Simulation summary

r2SCAN run on amorphous indium zinc oxide with an atomic In:Zn ratio of 1:5, Zn atom (bonded to 4 O; 3.83 Å from the defect) at interstitial H (charge +1; as a hydroxyl; nearest metals Zn at 2.3 Å, Zn at 2.3 Å, Zn at 2.6 Å, Zn at 2.6 Å and Zn at 2.7 Å) (remark: not checked against measurements; a learned potential made the glass; without the cell's charged background, about 0.2 eV higher per unit of positive charge; with the core hole its sign may differ) finished: initial-state ΔBE(Zn 1s) vs. the Zn mean in the defect-free film = -0.32 eV, defect-induced initial-state shift in the Zn 1s binding energy of the same atom = -0.12 eV